Computed values

compound	space group	case	functional	remark	result
gas-phase ion-pair formation e⁻ + SiH2(OMe2) → SiH2⁻ + Me2O⁺ + e⁻	-	-	B2GP-PLYP-D3(BJ)//ωB97X-D3(BJ)	not checked against measurements	thermochemical threshold energy at 0 K 9.64 eV
monoclinic ZrO2	P21/c	vacancy of O, charge +1, spin 1/2, on the O site with 3 Zr at a mean 2.09 Å, about C1 symmetry, nucleus: Zr with 6 O at 2.04 to 2.26 Å, 3.47 Å from the atom with the most spin	DD-PBE0 on HSE06 geometries	not checked against measurements	quadrupole coupling eQVzz/h of ⁹¹Zr -44.0 MHz
CH3CH(CH3)NCHCH3/NiAl(110) with mixed Al/Ni termination	-	-	detailed balance with unit sticking on r2SCAN+rVV10//rev-vdW-DF2	the same calculation in rev-vdW-DF2 missed its lab check on binding energies	log10 of the desorption rate constant in s⁻¹ (200 °C) 6.4; log10 of the desorption rate constant in s⁻¹ (300 °C) 8.3; log10 of the desorption rate constant in s⁻¹ (400 °C) 9.5
m-hafnium dioxide	-	B at the Hf position, net spin 1 μB at charge 0 and 0 μB at charge -1	DD-r2SCAN	it has rearranged away from the named sites	mass-weighted displacement ΔQ between the charge states (0/-1) 3.21 amu^½ Å; largest displacement of an atom between the charge states (0/-1) 0.20 Å
In-Zn-O in the amorphous phase (In:Zn at. ratio 1:1)	-	In atom (bonded to 6 O; to 5 O without the defect; 2.87 Å from the defect) at an O vacancy holding two H (charge +2; as one H on metal and a hydroxyl; the missing O was bonded to 4 In; nearest metals In at 2.0 Å, In at 2.1 Å, In at 2.4 Å, In at 2.6 Å and In at 3.5 Å)	LAK on r2SCAN geometries	such values missed their lab check, which had only other elements; a learned potential made the glass	quadrupole coupling C_Q of ¹¹⁵In -140 MHz
cleavage of hydrogen from surface-bound CH2NH, with CHNH and H both staying adsorbed, on NiSi2(111) terminated by silicon	-	-	rev-vdW-DF2	not checked against measurements	reaction energy (each species adsorbed separately) 0.43 eV
silicon carbodiimide nitride (Si2CN4)	Aea2, No. 41	Ga at the Si position	r2SCAN with HSE06 band edges + a polaron self-interaction correction	this method missed its lab check on levels	zero phonon line (electron capture at charge 0) 4.40 eV; relaxation energy (electron capture at charge 0) 0.73 eV; mean phonon energy (electron capture at charge 0) 83 meV; lower bound on the Huang Rhys factor (electron capture at charge 0) 8.7; classical barrier to nonradiative capture (electron capture at charge 0) 4.63 eV; emission width at 300 K (electron capture at charge 0) 0.60 eV
amorphous In-Zn oxide (In:Zn = 1:5)	-	O atom (bonded to 1 In and 3 Zn; 3.46 Å from the defect) at interstitial H (charge -1; as a hydroxyl; nearest metals Zn at 2.4 Å, Zn at 2.5 Å, Zn at 2.5 Å, Zn at 2.6 Å and Zn at 2.7 Å)	LAK on r2SCAN geometries	such values missed their lab check; a learned potential made the glass; metals trap two of the electrons, and in HSE06 such forms are almost never as stable as charge +1; includes a lasting rearrangement of the glass	quadrupole coupling C_Q of ¹⁷O -1.79 MHz
decomposition of adsorbed SiCl2N(C(CH3)(NCH3))(CH3) to adsorbed Me-amd and SiCl2 on Ni-terminated δ-phase Ni2Si(100) (lattice parameters b < a < c)	-	Me-amd: N,N'-dimethylacetamidinate	r2SCAN+rVV10//rev-vdW-DF2	the same calculation in rev-vdW-DF2 missed its lab check	activation barrier from the adsorbed reactant 0.33 eV
formation of MoNF3* and HF* from Mo(HF)NF3* on the Mo/N-terminated (001) facet of β-phase Mo2N	-	-	optB88-vdW//rev-vdW-DF2	the same calculation in rev-vdW-DF2 missed its lab check	activation barrier from the adsorbed reactant 0.22 eV
In-Zn-O in the amorphous phase (In:Zn at. ratio 1:2)	-	Zn atom (bonded to 4 O at 1.91 to 2.12 Å), defect-free, quenched sample 2	r2SCAN	such values missed their lab check; a learned potential made the glass	quadrupole coupling C_Q of ⁶⁷Zn 14.2 MHz; field-gradient asymmetry η 0.78
indium gallium zinc oxide (ZnInGaO4)	R3m, No. 160	O vacancy, ordered model, (1 Ga + 3 In)-coordinated O site, neutral, 1e20 defects/cm³, averaged over directions	r2SCAN + T-matrix and Boltzmann transport	this method missed its lab check; the real, disordered material conducts heat much less well; a lower structure may have been missed; this charge state may not be the stable one	lattice thermal conductivity at 200 K 27.7 W/(m K); lattice thermal conductivity at 400 K 13.4 W/(m K); lattice thermal conductivity at 600 K 9.04 W/(m K)